WC run on AgBaLaO4 (#107) finished: E_form = -2.21 eV/atom
r²SCAN+rVV10 run on Hf2Mo (#139) finished: N(E) within ~0.2 eV of E_F = 1.257 states/eV per atom, Fermi-surface average of v_F = 3.635 10⁵ m/s
rev-vdW-DF2 run on ScNiSi (P-62m), on the lattice of ScNiAl finished: N(E) within ~0.2 eV of E_F = 0.410 states/eV per atom
r2SCAN run on Ba3Bi4O9 (#155) finished: incompressibility = 34 GPa
r²SCAN+rVV10 run on TiSeTe (P3m1) (remark: without LO-TO splitting) finished: highest-frequency Γ mode without LO–TO splitting = 307 cm^-1
PBEsol run on LuO4Y (#12) finished: transverse wave speed c_T in a polycrystalline solid = 3.010 km/s, θ_D^el = 434.7 K
r2SCAN run on SbSc2Se (#160), constrained to the Sc2SbTe lattice finished: resistivity–mean free path product in the basal plane = 16.20 10⁻¹⁶ Ω m², ρλ figure of merit for c-axis transport = 40.12 10⁻¹⁶ Ω m²
PET-OMat-S (machine-learned potential) run on PdRb2SeTe (#44) finished: E_form = -0.85 eV/atom
r2SCAN run on Ta4N3 (I4/mmm), +2.4% uniaxial strain along [001], other dimensions held finished: softest optical mode frequency at q = 0 (negative if unstable) = 18.01 cm^-1
MACE-MPA-0 (machine-learned potential) run on Pt2Ta (#63) finished: softest optical mode frequency at q = 0 (negative if unstable) = 52.37 cm^-1
r²SCAN+D3(BJ) run on HgMg5S3Se3 (P3m1) finished: calculated energy band gap = 1.72 eV
PET-OMat-S (machine-learned potential) run on AlMo5 (#65) (remark: without LO-TO splitting) finished: highest-frequency Γ mode without LO–TO splitting = 341 cm^-1